formula; space group; theory; remark; E_f [eV atom⁻¹]
V4IrNi3; R-3m; DFT (r2SCAN); doubtful; -0.2
TaHf7N4; P3m1; r²SCAN+SOC; -; -1.3
CMn2Sn2Zr2; I4/mmm; DFT-PBEsol; -; -0.4
Ag2P2S7; C2/m; WC; doubtful: it includes the strain energy of another functional's geometry; 0.1
C3N2Ti6; C2/m; vdW-DF; doubtful: it includes the strain energy of another functional's geometry; -1.4
intermetallic Co3Pd5; P4/mmm; hybrid DFT (HSE06); doubtful: it includes the strain energy of another functional's geometry; -0.3
Au4Ga4Se7Te; P3m1; TM; doubtful: it includes the strain energy of another functional's geometry; 0.0
intermetallic Sc4AgNi2Cd; R-3m; hybrid DFT (HSE06); -; -0.3
hafnium molybdenum selenide (HfMoSe4); Cm; r²SCAN+D3(BJ); -; -0.9
intermetallic V3Re5; P4/mmm; MS2; doubtful: it includes the strain energy of another functional's geometry; -0.3
zirconium manganese gallium germanide (ZrMn6GaGe5); P-6m2; hybrid DFT (HSE06); doubtful; -0.2
intermetallic BaAgAl2; R-3m; DFT-PBEsol; -; -0.2